Computed values

compound; symmetry; system; method; result
Li2AgSiO4; Pc, no. 7; -; DFT-r2SCAN; "crystal density 4.02 g/cm³; E_hull (compound itself excluded from the hull) 103 meV/atom; cohesive energy per atom 4.74 eV/atom"
ScNbO4 (scandium niobate); I41md, no. 109; -; G0W0@r2SCAN; theoretical smallest vertical QP gap minus fundamental QP gap (G₀W₀ without e–h interaction) 0.17 eV
HfWO5; P-1; -; HSE06+D3; E_f -2.7 eV/atom
Sc2B; P63/mmc, no. 194; compare: mixture; BEEF-vdW; "energy of formation ΔEf at the BEEF-vdW level -0.403 eV/atom; formation energy uncertainty from the BEEF-vdW ensemble 0.045 eV/atom; ensemble error estimate for the energy with respect to the mixture of competing phases 6 meV/atom; share of ensemble functionals that energetically favor it over the mixture of competing phases 0.00 %"